wurtzite AlN [P63mc], B on Al's site next to a vacancy of Al, charge -2, C1 symmetry, atom: the defect's B, with 4 N as neighbours; r2SCAN meta-GGA; Einstein wavenumber ν̃_E in the stiffest direction with the remaining atoms held fixed 707 cm-1; ν̃_E (intermediate-stiffness axis, all other atoms fixed) 630 cm-1; Einstein wavenumber along the softest principal axis (all other atoms fixed) 547 cm-1
Ta_3 on single-layer MoTe2, unreacted on the surface; r2SCAN+rVV10 (remark: this method missed its lab check; rests on an intact structure that is metastable against reacting with the surface; the program warned about an electronic state); ΔE(upright or heaped − flat-lying) 0.99 eV
(101)-oriented alpha-cristobalite SiO2 with 4.9 Q3 Si-OH surface sites per nm², band of the Si-O stretch of OH bonded to Si (2 modes per cell) at the reacting site after the step Hf-O-H* + GaMe3 → Hf-O-GaMe2* + CH4 (earlier: HfCl4 binds at O-H and loses Cl as HCl, then H2O replaces the grafted group's Cl with OH, releasing HCl (three times)), 1.6 nm² surface cell; DFT (PBEsol) (remark: not checked against measurements; the product may have lower forms; rough, from few k-points); total in-plane IR intensity per cell (both components added) 170 km/mol
Si(001)–SiO2 interface model 2, O atom (bonded to 2 Si at 1.60 to 1.63 Å with an angle of 137°; 2.6 Å from the defect's centre; 1.5 Å into the amorphous SiO2 from the interface) at interstitial H (charge +1; 0.3 Å into the Si from the interface) in a stack; PBEsol ΔSCF on HSE06 geometries (remark: atoms' shifts narrowly missed their lab check; one small model of the interface); O 1s CLS vs. the same atom with the defect absent 0.76 eV; initial-state part of the defect-induced O 1s BE shift (same atom, with vs. without the defect) 0.82 eV; contribution of final-state screening to the oxygen 1s XPS shift compared with the same atom without the defect -0.06 eV
In-Ga-Zn oxide (amorphous, 4:1:1 metal atomic ratio), Zn atom (bonded to 4 O at 1.86 to 2.04 Å), sample 6, generated by quenching, no defect introduced; LAK on r2SCAN geometries (remark: such values missed their lab check; a learned potential made the glass); electric quadrupole interaction constant C_Q(⁶⁷Zn) -26.3 MHz
ZnGaInO4 [P2/m, no. 10], tin–vacancy defect pair (SnGa–VGa), cation-ordered cell, M = 1 μB at charge -1, M = 0 μB at charge -2; DD-r2SCAN (remark: one charge is never the lowest (negative U)); (−1/−2) thermodynamic transition level above the valence band edge 1.96 eV; (−1/−2) thermodynamic transition level below the conduction band edge 2.12 eV
amorphous In-Ga-O with In:Ga = 1:2, O atom (bonded to 1 In and 2 Ga; 2.49 Å from the defect) at interstitial H (charge -1; as a hydroxyl; nearest metals Ga at 2.5 Å, Ga at 2.6 Å, In at 2.7 Å, In at 3.2 Å and Ga at 3.2 Å); LAK on r2SCAN geometries (remark: such values missed their lab check; a learned potential made the glass; metals trap two of the electrons, and in HSE06 such forms are almost never as stable as charge +1); ¹⁷O quadrupole coupling C_Q (eQV_zz/h) 4.74 MHz
reaction HI* → H* + I* on Si-terminated tetragonal MoSi2(112) precovered with 6.5 I per nm², supercell area of 1.24 nm²; harmonic transition-state theory on optB88-vdW//rev-vdW-DF2 (remark: the same calculation in rev-vdW-DF2 missed its lab check on clean surfaces' barriers; the layer has a lower arrangement that the search missed; the surface itself rearranges); log₁₀ of the reaction probability per gas-surface collision at 300 °C, without blocking by the layer -2.5
N on O's site near the interface of SiO2 on the polar faces of Al0.25Ga0.75N, 2.5 Å into the amorphous SiO2 from interface 2, the N face, (000-1), of Al0.25Ga0.75N against SiO2, at a site bonded to 2 Si; HSE06 hybrid DFT (remark: one site in one model); net spin moment of the cell at charge +2 1 μB; distance from the N atom to its nearest bonded neighbor, O, in the +2 charge state 1.314 angstrom; intrinsic atomic orbital charge, N atom, q = +2 -0.25 e; Hirshfeld spin on the main spin-bearing atom, N, q = +2 0.57 μB
aqueous [Ga(C2H8N2)3]³⁺, octahedral, singlet, ligand bound by 6 amine N; ligand, in any protonation state: ethylenediamine; ωB97M-V/SMD//B3LYP-D4 with no outer waters; WBI of the Ga–N bond to the ligand's amino group 0.43
ZrHfO4 [Pc, no. 7], lanthanum–nitrogen defect pair (LaHf–NO), ordered alloy, lowest-energy configuration for each charge state; HSE06 hybrid DFT (remark: the pair may not be bound; not checked against measurements); relaxation volume ΔV_rel of the -2 charge state, Fermi energy at the valence band edge 18.2 Å^3; relaxation volume in charge state -2 with the Fermi level at the conduction band minimum 14.8 Å^3; strain derivative of the defect formation energy, dE_f/dε, for biaxial tension in the (001) plane, q = -2, EF at the VBM -312 meV/%; linear coefficient of E_f(ε) for uniaxial stress in the [100] direction, ε > 0 in tension, charge state -2, εF at the VBM -45 meV/%
amorphous Ga-Zn-O with Ga:Zn = 2:1, interstitial H (charge -1; with two electrons trapped on metals); r2SCAN meta-GGA (remark: not checked against measurements; a learned potential made the glass; without the cell's charged background, about 0.2 eV higher per unit of positive charge; with the core hole its sign may differ; some sites may ionize in a larger cell; some sites aren't minima in HSE06; most sites include a lasting rearrangement of the glass); mean of 34 per-site averages of the initial-state O 1s XPS binding energy shift for non-hydroxyl oxygen within 4 Å of the defect, with respect to the same atoms in its absence -0.07 eV; lowest of 34 per-site averages of the initial-state O 1s XPS binding energy shift for non-hydroxyl oxygen within 4 Å of the defect, with respect to the same atoms in its absence -0.37 eV; maximum over 34 defect sites of the mean initial-state O 1s core-level binding-energy shift of non-hydroxyl O atoms within 4 Å of the defect, relative to the same atoms without the defect 0.18 eV